Relaxed structures from a DFT study of the aqueous cleavage of the Si-O bond of Si((CH2)3NH2)(OH)2-OSiH3 (a cluster model of a low-k film or a silane's monolayer) by H3PO4; 3 further explicit waters

They can include metastable forms and fragments. Learned potentials proposed many of the starting structures.

The reactants' complex (3 C, 22 H, 1 N, 10 O, 1 P and 2 Si atoms, singlet), relaxed in B3LYP-D4 in a continuum of water:
39
pbc="F F F"
N -0.671 0.439 -2.638
C -0.993 1.895 -2.599
C -0.869 2.51 -1.209
C -1.919 2.051 -0.172
Si -1.575 0.508 0.799
O -1.502 -0.793 -0.216
O -0.207 0.612 1.7
O -2.803 0.269 1.852
Si -3.558 -0.772 2.879
O 1.777 -0.284 -1.595
P 2.01 -1.719 -1.194
O 0.839 -2.228 -0.223
O 1.727 -2.572 -2.525
O 3.342 -2.054 -0.589
O 2.102 1.321 0.613
O 3.689 -0.718 1.75
O 1.185 -1.749 2.31
H -0.77 0.066 -3.588
H -1.284 -0.112 -2.011
H -0.299 2.388 -3.294
H -2.014 2.012 -2.989
H -0.976 3.596 -1.363
H 0.156 2.363 -0.832
H -2.908 1.951 -0.655
H -2.041 2.845 0.585
H -0.696 -1.362 -0.22
H 0.648 0.937 1.283
H -2.799 -0.867 4.15
H -3.656 -2.118 2.265
H -4.915 -0.245 3.151
H 0.308 0.228 -2.307
H 1.029 -2.112 0.772
H 1.861 -3.529 -2.42
H 2.012 0.84 -0.245
H 2.746 0.772 1.11
H 4.568 -0.79 2.151
H 3.717 -1.234 0.903
H 0.631 -0.937 2.287
H 2.109 -1.409 2.321

The products' complex (3 C, 22 H, 1 N, 10 O, 1 P and 2 Si atoms, singlet), relaxed in B3LYP-D4 in a continuum of water:
39
pbc="F F F"
N 1.355 -2.375 0.391
C 2.621 -1.903 -0.254
C 2.478 -0.571 -0.983
C 2.318 0.687 -0.105
Si 0.72 0.904 0.792
O 0.519 2.468 1.241
O 0.664 -0.137 2.06
O -0.718 -2.559 -1.52
Si -0.408 -2.784 -3.13
O -0.503 0.488 -0.255
P -2.096 0.518 -0.369
O -2.547 -0.766 -1.001
O -2.371 1.695 -1.402
O -2.681 0.85 0.984
O -0.905 3.839 -0.85
O -1.754 -0.61 3.068
O -1.774 2.864 2.545
H 1.056 -1.742 1.158
H 1.487 -3.307 0.801
H 3.383 -1.847 0.536
H 2.916 -2.687 -0.964
H 3.397 -0.464 -1.581
H 1.652 -0.639 -1.71
H 2.431 1.577 -0.748
H 3.139 0.742 0.632
H -0.268 2.686 1.82
H -0.209 -0.322 2.514
H -1.537 -3.472 -3.805
H -0.166 -1.488 -3.813
H 0.808 -3.627 -3.21
H -1.427 -1.879 -1.289
H -2.233 2.199 1.97
H -1.879 2.546 -1.191
H -0.316 3.506 -0.139
H -1.4 4.568 -0.444
H -1.939 -0.126 3.887
H -2.224 -0.105 2.355
H -2.161 3.72 2.309
H 0.571 -2.446 -0.301

An intermediate (3 C, 22 H, 1 N, 10 O, 1 P and 2 Si atoms, singlet), relaxed in B3LYP-D4 in a continuum of water:
39
pbc="F F F"
N -0.54 1.209 -1.839
C 0.792 1.861 -1.643
C 1.38 1.671 -0.247
C 1.983 0.285 0.041
Si 0.899 -1.255 0.156
O -0.202 -1.532 -1.117
O 0.794 -2.195 1.57
O 2.049 -2.38 -0.532
Si 3.603 -2.572 -0.959
O -0.462 -0.22 0.916
P -1.558 -0.242 1.979
O -1.451 -1.647 2.718
O -2.966 -0.244 1.246
O -1.542 0.894 2.946
O -1.427 3.405 1.927
O -2.876 -1.841 -0.804
O -2.638 2.287 -0.29
H -0.507 0.183 -1.676
H -1.276 1.614 -1.209
H 0.641 2.93 -1.851
H 1.465 1.455 -2.412
H 0.629 1.944 0.508
H 2.182 2.423 -0.164
H 2.502 0.335 1.017
H 2.78 0.101 -0.699
H 0.176 -2.107 -1.799
H 1.344 -2.991 1.537
H 3.851 -4.004 -1.269
H 3.949 -1.773 -2.167
H 4.533 -2.165 0.131
H -1.896 -1.801 -0.953
H -0.594 -2.086 2.428
H -2.986 1.484 0.14
H -2.004 3.977 2.455
H -1.458 2.52 2.374
H -3.067 -2.766 -0.584
H -3.008 -0.898 0.469
H -2.23 2.789 0.457
H -0.864 1.351 -2.802

A reactant or product on its own (3 C, 12 H, 1 N, 6 O, 1 P and 1 Si atoms, singlet), relaxed in B3LYP-D4 in a continuum of water:
24
pbc="F F F"
N 0.307 2.324 -0.524
C 1.486 1.416 -0.371
C 1.473 0.27 -1.375
C 0.27 -0.689 -1.314
Si 0.002 -1.652 0.243
O 1.437 -2.327 0.662
O -1.196 -2.769 0.082
O -0.506 -0.735 1.52
P -1.666 0.329 1.842
O -2.967 -0.59 2.104
O -1.888 1.167 0.612
O -1.345 0.99 3.136
H 0.445 3.191 0.009
H -0.583 1.88 -0.156
H 2.386 2.028 -0.515
H 1.477 1.064 0.67
H 1.543 0.699 -2.389
H 2.407 -0.292 -1.217
H -0.671 -0.161 -1.544
H 0.383 -1.439 -2.117
H 1.499 -2.873 1.46
H -1.119 -3.439 -0.614
H 0.164 2.594 -1.505
H -3.34 -0.988 1.3
